1. ScPt2B (space group P6222), (20-21) surface: r²SCAN γ_surf 1.92 J/m²
2. Mg2AsN3 (space group Cmc21), (0 1 0) surface: r²SCAN γ_surf 1.51 J/m²
3. Mg3ZnS4 (space group Pmn21), (1 0 0) surface: r2SCAN+rVV10 γ_surf 0.71 J/m²
4. Zr3Ge (space group P42/n), (2 1 0) surface: r2SCAN+rVV10 γ_surf 2.08 J/m²
5. YAlGeO5 (space group Pbam), (0 2 1) surface: r²SCAN γ_surf 1.56 J/m²
6. MoP2 (space group Cmc21), (1 1 1) surface: r²SCAN γ_surf 1.65 J/m²
7. SrMg2V2O8 (space group I41cd), (3 1 0) surface: r²SCAN γ_surf 1.09 J/m²
8. Zn3SeS2 (space group Cc), (1 0 1) surface: r2SCAN+rVV10 γ_surf 0.64 J/m²
9. KMgSb (space group P4/nmm), (0 0 1) surface: r²SCAN γ_surf 0.15 J/m²
10. Ni4Pt4Ga (space group I4/mmm), (1 0 1) surface: r²SCAN γ_surf 2.09 J/m²
11. PbLa2S4 (space group I-42d), (2 1 1) surface: r2SCAN+rVV10 γ_surf 0.80 J/m²
12. RhAu7 (space group Fm-3m), (111) surface: r2SCAN+rVV10 γ_surf 1.33 J/m²
13. ScRuP (space group Pnma), (1 0 1) surface: r²SCAN γ_surf 1.70 J/m²
14. Ag2HgGeSe2S2 (space group Pmn21), (1 2 0) surface: r²SCAN γ_surf 0.19 J/m²
15. HfNi3Ge2 (space group C2/m), (4 0 1) surface: r²SCAN γ_surf 1.70 J/m²
16. Li4Pd3Ga (space group R-3m), (01-12) surface: r²SCAN γ_surf 1.05 J/m²
17. Sc4TaN5 (space group Immm), (010) surface: r2SCAN+rVV10 γ_surf 1.70 J/m²
18. AgMg2InS4 (space group Pmn21), (0 1 0) surface: r²SCAN γ_surf 0.54 J/m²
19. Tc3Fe13 (space group Amm2), (0 1 1) surface: r²SCAN γ_surf 2.68 J/m²
20. Sb3Te (space group Cmcm), (1 1 1) surface: r2SCAN+rVV10 (remark: perhaps lowered by a distortion) γ_surf 0.36 J/m²
21. ErFeIr (space group Imma), (1 0 0) surface: r²SCAN γ_surf 2.03 J/m²
22. Mg5Rh6Ge (space group Immm), (123) surface: r²SCAN γ_surf 1.74 J/m²
23. Li2Ti3O7 (space group P21/m), (110) surface: r²SCAN γ_surf 0.83 J/m²
24. Cu2VO3(AsO4) (space group P-1), (001) surface: r2SCAN+U+rVV10 (remark: perhaps lowered by a distortion) γ_surf 0.78 J/m²
25. Zr6Nb2O17 (space group C2), (6 0 1) surface: r²SCAN γ_surf 1.48 J/m²
26. CdTi4N3 (space group P63/mmc), (10-12) surface: LDA γ_surf 2.09 J/m²
27. Tl2SnSeS2 (space group C2/m), (100) surface: r²SCAN γ_surf 0.07 J/m²
28. Er3Cu3Sb4 (space group I-43d), (4 1 1) surface: r2SCAN+rVV10 γ_surf 1.35 J/m²
29. ScTa2O6 (space group P21/c), (1 1 -1) surface: r2SCAN+rVV10 γ_surf 1.01 J/m²
30. T2-MgAl2C2 (space group P-3m1), (10-11) surface: r²SCAN γ_surf 1.60 J/m²
31. Hg(C5H3N6)2·2H2O (space group P21/c), (001) surface: r2SCAN+rVV10 γ_surf 0.18 J/m²
32. Na3Ge3Mo2O12 (space group Ia-3d), (1 1 0) surface: r²SCAN γ_surf 0.49 J/m²